{"compound": "Ni3CuIn2", "space_group": "P-6m2", "system": "12 GPa", "method": "PBEsol", "length of lattice vector a [Å]": 4.178, "lattice parameter c [Å]": 5.088, "D_calc [g/cc]": 10.13, "nearest-neighbor distance averaged over all atoms [Å]": 2.452, "shortest In–X distance (X in the first shell) [Å]": 2.412, "longest In–neighbour distance in the first coordination sphere [Å]": 2.730}
{"compound": "ScTaNb2Mn2", "space_group": "Imm2", "method": "revPBE", "D(E) averaged from about 0.2 eV below to about 0.2 eV above E_F [states/eV per atom]": 0.738}
{"compound": "Ti2Sn2S5Se3", "space_group": "Pm", "system": "-0.8% uniaxial strain along [100]", "method": "r2SCAN+D3(BJ)", "length of lattice vector a [Å]": 6.309, "unit-cell edge length b [Å]": 3.588, "lattice parameter c [Å]": 11.89, "D_calc [g/cc]": 4.506, "nearest-neighbor distance averaged over all atoms [Å]": 2.501, "shortest Sn–X distance (X in the first shell) [Å]": 2.540}
{"compound": "Zn4S2SeTe", "space_group": "Pmm2", "system": "-2% biaxial strain in the (010) plane", "method": "Stillinger-Weber (force field)", "atomic volume [Å³ per atom]": 22.3}
{"compound": "CoCuIn3", "space_group": "P3m1", "method": "PBE", "formation energy from the elements [eV atom⁻¹]": 0.01}
{"compound": "Ba2ZrTiO6", "space_group": "P4/mmm", "system": "biaxially strained by -1.2% in the (001) plane", "method": "rigid-ion Morse (force field)", "atomic volume [Å³ per atom]": 13.6}
{"compound": "LaYAl2O6", "space_group": "I-42m", "system": "-1.2% [100] uniaxial strain", "method": "PBE", "orientationally averaged effective hole mass (harmonic average) [m_0]": 0.999}
{"compound": "TiReS4", "space_group": "P-6m2", "system": "on the lattice of TiReSe4", "method": "rev-vdW-DF2", "magnetization M [Bohr magnetons per atom]": 0.02}
{"compound": "HfZrTi2O8", "space_group": "I-4", "system": "biaxially strained by +1% in the (001) plane", "method": "PBE", "strain perpendicular to the (001) plane [%]": -0.767}
{"compound": "InGa2AlSb4", "space_group": "Cm", "method": "PET-MAD-S 1.6 (machine-learned potential)", "atomic volume [Å³ per atom]": 30.6}
{"compound": "Pb2RuSnO6", "space_group": "C2/m", "method": "r²SCAN", "remark": "doubtful: it includes the strain energy of another functional's geometry", "formation energy from the elements [eV atom⁻¹]": -1.39}
{"compound": "Pb2TiNbO6", "space_group": "P4/mmm", "system": "shear strain of +4.5% between the [100] and [001] directions", "method": "LAK", "calculated energy gap [eV]": 0.00}